Simulation summary

transition-state theory on optB88-vdW//r2SCAN+rVV10 (no better than guessing on published processes) run on uncovered Cu(111) compared with a SiOCH surrogate, methylated amorphous SiO2 carrying 2.8 Si-bound CH3 and 1.4 OH per nm², initial uptake of Si2Cl6 with no inhibitor, precursor at 10 Pa (remark: r2SCAN+rVV10 missed its lab check on sticking probabilities; first steps on ideal surfaces, not a film's selectivity; one patch of a glass that a learned potential made; the limits are for a further step that takes 1 s or no time; the slab may have a lower form; this approach missed its lab check on selectivity; uptake on Cu(111) may be too low) finished: lower limit of log10 of the uptake rate on Cu(111) over that on SiOCH (550 °C) = -0.7, upper limit of log10 of the uptake rate on Cu(111) over that on SiOCH (550 °C) = 1.5